Computed values

| Formula | Symmetry | Case | Theory | Remark | Result |
|---|---|---|---|---|---|
| wurtzite aluminium nitride | No. 186 | Ca–B complex (Ca_Al–B_Al), minimum-energy configuration at every charge state | HSE06 | not checked against measurements | (0/-1) charge transition level above the VBM at -1.5% hydrostatic volume change 1.509 eV; (0/-1) charge transition level above the VBM at +1.5% hydrostatic volume change 1.589 eV; ε(0/-1) − E_VBM at +2% biaxial (001) strain 1.347 eV; CTL (0/-1) from the valence band edge at -1% strain, [100] uniaxial loading, most favourable orientation 1.581 eV; CTL (0/-1) from the valence band edge at +1% strain, [100] uniaxial loading, most favourable orientation 1.511 eV |
| wurtzite GaN | P63mc | Si on Ga's site next to a vacancy of Ga, in its lowest form at each charge | HSE06 | the spin is unsure; not checked against measurements | (0/-1) charge transition level above the VBM at -1.5% hydrostatic volume change 1.494 eV; (0/-1) charge transition level above the VBM at +1.5% hydrostatic volume change 1.499 eV; ε(0/-1) − E_VBM at -2% biaxial (001) strain 1.427 eV; ε(0/-1) − E_VBM at +2% biaxial (001) strain 1.407 eV; CTL (0/-1) from the valence band edge at -1% strain, [100] uniaxial loading, most favourable orientation 1.440 eV; CTL (0/-1) from the valence band edge at +1% strain, [100] uniaxial loading, most favourable orientation 1.475 eV |
| monoclinic zirconium(IV) oxide | No. 14 | N–Ga complex (N_O–Ga_Zr), minimum-energy configuration at every charge state | HSE06 | the supercell may bias an open shell's anisotropy; not checked against measurements | (+4/+3) charge transition level above the VBM at -1.5% hydrostatic volume change 0.839 eV; (+4/+3) charge transition level above the VBM at +1.5% hydrostatic volume change 0.929 eV; ε(+4/+3) − E_VBM at -2% biaxial (001) strain 0.934 eV; ε(+4/+3) − E_VBM at +2% biaxial (001) strain 0.877 eV; defect level E(+4/+3) − Ev, uniaxially stressed along [100] to -1% strain 0.934 eV; defect level E(+4/+3) − Ev, uniaxially stressed along [100] to +1% strain 0.814 eV |
| cubic yttrium sesquioxide | - | vacancy–Al complex (Va_O–Al_Y), minimum-energy configuration at every charge state | HSE06 | the supercell may bias an open shell's anisotropy; its two charges lie on unlike sites or axes; not checked against measurements | (+2/+1) charge transition level above the VBM at -1.5% hydrostatic volume change 3.500 eV; (+2/+1) charge transition level above the VBM at +1.5% hydrostatic volume change 3.559 eV; (+2/+1) transition level above the valence band maximum under -2% biaxial (001) in-plane strain, for the lowest-energy orientation 3.451 eV; (+2/+1) transition level above the valence band maximum under +2% biaxial (001) in-plane strain, for the lowest-energy orientation 3.502 eV; CTL (+2/+1) from the valence band edge at -1% strain, [110] uniaxial loading, most favourable orientation 3.547 eV; CTL (+2/+1) from the valence band edge at +1% strain, [110] uniaxial loading, most favourable orientation 3.549 eV |
| diamond cubic elemental silicon | No. 227 | Sn–Pt complex (Sn_Si–Pt_Si), minimum-energy configuration at every charge state | HSE06 | the spin is unsure | (0/-1) charge transition level above the VBM at -1.5% hydrostatic volume change 1.010 eV; (0/-1) charge transition level above the VBM at +1.5% hydrostatic volume change 0.997 eV; (0/-1) transition level above the valence band maximum under +2% biaxial (001) in-plane strain, for the lowest-energy orientation 0.799 eV; CTL (0/-1) from the valence band edge at -1% strain, [110] uniaxial loading, most favourable orientation 0.927 eV; CTL (0/-1) from the valence band edge at +1% strain, [110] uniaxial loading, most favourable orientation 0.993 eV |
| β-Si3N4 | P63/m | Ge on Si's site next to a vacancy of N, in its lowest form at each charge | HSE06 | the supercell may bias an open shell's anisotropy; its two charges lie on unlike sites or axes; not checked against measurements | (0/-1) charge transition level above the VBM at -1.5% hydrostatic volume change 2.952 eV; (0/-1) charge transition level above the VBM at +1.5% hydrostatic volume change 2.969 eV; ε(0/-1) − E_VBM at -2% biaxial (001) strain 2.585 eV; CTL (0/-1) from the valence band edge at -1% strain, [100] uniaxial loading, most favourable orientation 2.932 eV; CTL (0/-1) from the valence band edge at +1% strain, [100] uniaxial loading, most favourable orientation 3.081 eV |
| o-hafnium(IV) oxide | No. 29 | Y–La complex (Y_Hf–La_Hf), minimum-energy configuration at every charge state | HSE06 | the pair may not be bound; its two charges lie on unlike sites or axes; not checked against measurements | (0/-2) charge transition level above the VBM at -1.5% hydrostatic volume change 1.131 eV; (0/-2) charge transition level above the VBM at +1.5% hydrostatic volume change 1.088 eV; ε(0/-2) − E_VBM at -2% biaxial (001) strain 1.152 eV; ε(0/-2) − E_VBM at +2% biaxial (001) strain 1.049 eV; defect level E(0/-2) − Ev, uniaxially stressed along [100] to -1% strain 1.091 eV; defect level E(0/-2) − Ev, uniaxially stressed along [100] to +1% strain 1.122 eV |
| Si2N2O | Cmc21 | Al on Si's site next to F on O's site, in its lowest form at each charge | HSE06 | the pair may not be bound; not checked against measurements | (0/-2) charge transition level above the VBM at -1.5% hydrostatic volume change 4.876 eV; (0/-2) charge transition level above the VBM at +1.5% hydrostatic volume change 4.866 eV; ε(0/-2) − E_VBM at -2% biaxial (001) strain 4.920 eV; ε(0/-2) − E_VBM at +2% biaxial (001) strain 4.910 eV; defect level E(0/-2) − Ev, uniaxially stressed along [100] to -1% strain 4.875 eV; defect level E(0/-2) − Ev, uniaxially stressed along [100] to +1% strain 4.850 eV |
| gallium(III) antimonide-I | - | Ga on the Sb site (Ga_Sb), minimum-energy configuration at every charge state | HSE06 | not checked against measurements | (-1/-2) charge transition level above the VBM at -1.5% hydrostatic volume change 0.201 eV; (-1/-2) charge transition level above the VBM at +1.5% hydrostatic volume change 0.196 eV; (-1/-2) transition level above the valence band maximum under -2% biaxial (001) in-plane strain, for the lowest-energy orientation 0.185 eV; (-1/-2) transition level above the valence band maximum under +2% biaxial (001) in-plane strain, for the lowest-energy orientation 0.112 eV; CTL (-1/-2) from the valence band edge at -1% strain, [110] uniaxial loading, most favourable orientation 0.181 eV; CTL (-1/-2) from the valence band edge at +1% strain, [110] uniaxial loading, most favourable orientation 0.183 eV |
| bixbyite In2O3 | Ia-3 | Ga on In's site next to interstitial O, in its lowest form at each charge | HSE06 | the supercell may bias an open shell's anisotropy; not checked against measurements | (+1/0) charge transition level above the VBM at -1.5% hydrostatic volume change 1.081 eV; (+1/0) charge transition level above the VBM at +1.5% hydrostatic volume change 1.139 eV; (+1/0) transition level above the valence band maximum under -2% biaxial (001) in-plane strain, for the lowest-energy orientation 1.060 eV; (+1/0) transition level above the valence band maximum under +2% biaxial (001) in-plane strain, for the lowest-energy orientation 1.131 eV; CTL (+1/0) from the valence band edge at -1% strain, [110] uniaxial loading, most favourable orientation 1.110 eV; CTL (+1/0) from the valence band edge at +1% strain, [110] uniaxial loading, most favourable orientation 1.128 eV |
| diamond (carbon) | - | substitutional Pd impurity (Pd_C), minimum-energy configuration at every charge state | HSE06 | the spin is unsure | (+1/0) charge transition level above the VBM at -1.5% hydrostatic volume change 2.279 eV; (+1/0) charge transition level above the VBM at +1.5% hydrostatic volume change 2.224 eV; (+1/0) transition level above the valence band maximum under -2% biaxial (001) in-plane strain, for the lowest-energy orientation 2.183 eV; (+1/0) transition level above the valence band maximum under +2% biaxial (001) in-plane strain, for the lowest-energy orientation 1.924 eV; CTL (+1/0) from the valence band edge at -1% strain, [110] uniaxial loading, most favourable orientation 2.198 eV; CTL (+1/0) from the valence band edge at +1% strain, [110] uniaxial loading, most favourable orientation 2.219 eV |
| zinc-blende InP | F-43m | Si on In's site next to interstitial H, in its lowest form at each charge | HSE06 | the pair may not be bound | (+2/0) charge transition level above the VBM at -1.5% hydrostatic volume change 0.712 eV; (+2/0) charge transition level above the VBM at +1.5% hydrostatic volume change 0.802 eV; (+2/0) transition level above the valence band maximum under -2% biaxial (001) in-plane strain, for the lowest-energy orientation 0.649 eV; (+2/0) transition level above the valence band maximum under +2% biaxial (001) in-plane strain, for the lowest-energy orientation 0.717 eV; CTL (+2/0) from the valence band edge at -1% strain, [110] uniaxial loading, most favourable orientation 0.698 eV; CTL (+2/0) from the valence band edge at +1% strain, [110] uniaxial loading, most favourable orientation 0.758 eV |
| zircon-type hafnium(IV) silicate | - | Ti–P complex (Ti_Hf–P_Si), minimum-energy configuration at every charge state | HSE06 | the supercell may bias an open shell's anisotropy; not checked against measurements | (+1/0) charge transition level above the VBM at -1.5% hydrostatic volume change 3.465 eV; (+1/0) charge transition level above the VBM at +1.5% hydrostatic volume change 3.247 eV; ε(+1/0) − E_VBM at -2% biaxial (001) strain 3.561 eV; ε(+1/0) − E_VBM at +2% biaxial (001) strain 3.196 eV; CTL (+1/0) from the valence band edge at -1% strain, [100] uniaxial loading, most favourable orientation 3.389 eV; CTL (+1/0) from the valence band edge at +1% strain, [100] uniaxial loading, most favourable orientation 3.303 eV |
| β-Ga2O3 | C2/m | In on Ga's site next to interstitial O, in its lowest form at each charge | HSE06 | the pair may not be bound; not checked against measurements | (0/-2) charge transition level above the VBM at -1.5% hydrostatic volume change 3.065 eV; (0/-2) charge transition level above the VBM at +1.5% hydrostatic volume change 3.077 eV; ε(0/-2) − E_VBM at +2% biaxial (001) strain 2.993 eV; defect level E(0/-2) − Ev, uniaxially stressed along [100] to -1% strain 3.031 eV; defect level E(0/-2) − Ev, uniaxially stressed along [100] to +1% strain 3.111 eV |
| 4H-carborundum | - | Sc–Mg complex (Sc_Si–Mg_Si), minimum-energy configuration at every charge state | HSE06 | the spin is unsure; not checked against measurements | (0/-1) charge transition level above the VBM at -1.5% hydrostatic volume change 0.674 eV; (0/-1) charge transition level above the VBM at +1.5% hydrostatic volume change 0.683 eV; ε(0/-1) − E_VBM at -2% biaxial (001) strain 0.688 eV; ε(0/-1) − E_VBM at +2% biaxial (001) strain 0.532 eV; CTL (0/-1) from the valence band edge at -1% strain, [100] uniaxial loading, most favourable orientation 0.589 eV; CTL (0/-1) from the valence band edge at +1% strain, [100] uniaxial loading, most favourable orientation 0.606 eV |
| cubic magnesium monoxide | No. 225 | Ti–F complex (Ti_Mg–F_O), minimum-energy configuration at every charge state | HSE06 | the pair may not be bound; the supercell may bias an open shell's anisotropy; not checked against measurements | (+2/+1) charge transition level above the VBM at -1.5% hydrostatic volume change 4.251 eV; (+2/+1) charge transition level above the VBM at +1.5% hydrostatic volume change 4.267 eV; (+2/+1) transition level above the valence band maximum under -2% biaxial (001) in-plane strain, for the lowest-energy orientation 4.232 eV; (+2/+1) transition level above the valence band maximum under +2% biaxial (001) in-plane strain, for the lowest-energy orientation 4.292 eV; CTL (+2/+1) from the valence band edge at -1% strain, [110] uniaxial loading, most favourable orientation 4.228 eV; CTL (+2/+1) from the valence band edge at +1% strain, [110] uniaxial loading, most favourable orientation 4.225 eV |